Computed values

Compound  Symmetry  Case  Functional  Result  measured
rock salt HfC  Fm-3m  -  PBE  ρ<sub>calc</sub> 12.61 g/cm3; mean nearest-neighbor separation 2.324 Å; lattice parameter a 4.647 Å; average distance from the Hf site to its 6 nearest neighbors 2.324 Å  density 12.6 g/cm³ (theoretical density), a = 4.619 Å (NaCl type, 293 K)
hexagonal ordered Ti<sub>2</sub>In<sub>0.5</sub>Al<sub>0.5</sub>O  P-6m2  -  PBE  ρ<sub>calc</sub> 5.494 g/cm3; mean nearest-neighbor separation 2.323 Å; lattice parameter a 2.993 Å; lattice parameter c 14.23 Å; average distance from the O site to its 6 nearest neighbors 2.140 Å  -
Ag2ReMoO6  R-3  -  PBE  ρ<sub>calc</sub> 8.293 g/cm3; mean nearest-neighbor separation 2.078 Å; lattice parameter a 5.510 Å; lattice parameter c 13.57 Å; average distance from the Ag site to its 3 nearest neighbors 2.599 Å  -
monoclinic VNiGeSi  Pm  -  PBEsol  ρ<sub>calc</sub> 6.482 g/cm3; mean nearest-neighbor separation 2.350 Å; lattice parameter a 5.544 Å; b lattice parameter 3.216 Å; lattice parameter c 6.044 Å; β angle of the conventional unit cell 90.38 °  -
trigonal GeSSe  P3m1  -  PBE+D3(BJ)  ρ<sub>calc</sub> 4.886 g/cm3; mean nearest-neighbor separation 2.490 Å; lattice parameter a 3.502 Å; lattice parameter c 17.64 Å; average distance from the Ge site to its 6 nearest neighbors 2.495 Å  GeSSe (β): density 3.6 g/cm³ (phase obtained by shock compression)
hexagonal TcNBr  P-6m2  -  rVV10  ρ<sub>calc</sub> 7.136 g/cm3; mean nearest-neighbor separation 2.378 Å; lattice parameter a 3.005 Å; lattice parameter c 11.41 Å; average distance from the Tc site to its first coordination shell 2.587 Å  -
PtAl  P4/mmm  -  PBEsol  ρ<sub>calc</sub> 12.81 g/cm3; mean nearest-neighbor separation 2.663 Å; lattice parameter a 3.194 Å; lattice parameter c 2.823 Å; average distance from the Al site to its 10 nearest neighbors 2.695 Å  PtAl (P213): density 12.8 g/cm³ (X-ray)
monoclinic CoPd<sub>3</sub>Si<sub>4</sub>  Pm  -  PBE  ρ<sub>calc</sub> 7.183 g/cm3; mean nearest-neighbor separation 2.376 Å; lattice parameter a 5.539 Å; b lattice parameter 3.359 Å; lattice parameter c 6.096 Å; β angle of the conventional unit cell 90.34 °  -
monoclinic Cs<sub>4</sub>P<sub>2</sub>S<sub>5</sub>  Cm  -  PBEsol  ρ<sub>calc</sub> 3.194 g/cm3; mean nearest-neighbor separation 2.581 Å; lattice parameter a 11.49 Å; b lattice parameter 7.717 Å; lattice parameter c 9.094 Å; β angle of the conventional unit cell 103.7 °  -
monoclinic ScYTa<sub>2</sub>O<sub>8</sub>  C2  -  PBE  ρ<sub>calc</sub> 7.248 g/cm3; mean nearest-neighbor separation 1.963 Å; lattice parameter a 6.899 Å; b lattice parameter 10.89 Å; lattice parameter c 5.027 Å; β angle of the conventional unit cell 130.8 °  -
wurtzite BeO  P63mc  -  PBE  ρ<sub>calc</sub> 2.956 g/cm3; mean nearest-neighbor separation 1.657 Å; lattice parameter a 2.713 Å; lattice parameter c 4.407 Å; average distance from the O site to its 4 nearest neighbors 1.659 Å  density 2.9 g/cm³ (discontinuous fibre), a = 2.695, c = 4.39 Å (wurtzite)
L12 TiZn<sub>3</sub>  Pm-3m  [110] axis strained uniaxially by +2%  PBEsol  ρ<sub>calc</sub> 7.048 g/cm3; mean nearest-neighbor separation 2.711 Å; distance from zinc to the closest atom in its first coordination shell 2.711 Å; longest Zn–neighbour distance in the first coordination sphere 2.780 Å; strain averaged over the two transverse directions -0.761 %  -
tetragonal CaMnZn  P4/nmm  -  PBEsol  ρ<sub>calc</sub> 4.356 g/cm3; mean nearest-neighbor separation 2.706 Å; lattice parameter a 4.139 Å; lattice parameter c 7.138 Å; average distance from the Zn site to its 4 nearest neighbors 2.526 Å  -
MgF2  Pa-3  -  LDA  ρ<sub>calc</sub> 3.601 g/cm3; mean nearest-neighbor separation 1.986 Å; lattice parameter a 4.862 Å; shortest interatomic distance involving Mg 1.986 Å  MgF2 (sellaite, P42/mnm): density 3.148 g/cm³ (artificial material)
half-Heusler ZrCoSb  F-43m  -  PBE  ρ<sub>calc</sub> 7.979 g/cm3; mean nearest-neighbor separation 2.639 Å; lattice parameter a 6.094 Å; average distance from the Sb site to its 4 nearest neighbors 2.639 Å  a = 6.068 Å (MgAgAs type (half-Heusler))
rhombohedral ordered GaP<sub>0.75</sub>As<sub>0.25</sub>  R-3m  -  PBEsol  ρ<sub>calc</sub> 5.444 g/cm3; mean nearest-neighbor separation 2.534 Å; lattice parameter a 3.619 Å; lattice parameter c 36.03 Å; average distance from the Ga site to its 6 nearest neighbors 2.575 Å  -